Simulation summary

We ran HSE03 on tetragonal ordered Sc0.5In0.5N [P4/mmm, #123] (+2% [001] uniaxial strain) and found that its computed direct band gap is 1.847 eV.
We ran PET-OMat-S (machine-learned potential) on monoclinic Pt3Cd4 [C2/m, #12] and found that its V/N is 21.0 Å3/atom.
We ran DFT (PBEsol) on a 2D sheet of TiBr2 and found that its E_vac − E_CBM is 4.04 eV.
We ran SevenNet-0 (machine-learned potential) on tetragonal ordered Sr0.5Ca0.5TaO3 [I-42m, #121] (remark: without LO-TO splitting) and found that its top zone-centre optical mode is 717 cm^-1.